Simulation summary

HSE06 on r²SCAN geometries predicts that an H atom (neighbours Zn at 1.71 Å (which has 4 O), Ga at 1.91 Å (5 O); nearest O at 2.35 and 2.36 Å) with the most spin in its sphere at interstitial H (charge 0; as H on metal; nearest metals Zn at 1.7 Å, Ga at 1.9 Å, Ga at 2.6 Å, Zn at 2.8 Å and Ga at 3.4 Å) in amorphous Ga-Zn oxide (Ga:Zn = 2:1) (remark: a learned potential made the glass; the structure isn't a minimum in HSE06; this form is never the stable one in HSE06) has an isotropic ¹H hyperfine coupling of 990 MHz, a principal ¹H hyperfine value (smallest in size) of 986 MHz, a principal ¹H hyperfine value (middle in size) of 990 MHz and a principal ¹H hyperfine value (largest in size) of 995 MHz.

ωB97M-V/SMD//B3LYP-D4 predicts that the Si-N bond-breaking reaction in wet etching of silicon nitride (modeled as a SiF3-NHSiH3 cluster) by aqueous HF2⁻ with NH4⁺ (associative mechanism, 3 additional explicit waters, preformed etchant complex at 1 mol/L) (remark: this method missed its lab check) has a Gibbs energy of the product complex relative to the separated reactants (25 °C) of -76.7 kJ/mol.

B2GP-PLYP-D3(BJ)//ωB97X-D3(BJ) gives the gas-phase dissociative ionization e⁻ + CoMe(CO) → CoMe + CO⁺ + 2 e⁻ (remark: not checked against measurements; the double hybrid and the other functionals disagree; spin-contaminated; an electronic state is unsure) a thermochemical threshold energy at 0 K of 16.29 eV.

PBE0-D3(BJ)//ωB97X-D3(BJ) gives electron-impact dissociative attachment of PI2 gas forming PI and I⁻ (remark: not checked against measurements) a thermochemical threshold energy at 0 K of -0.85 eV.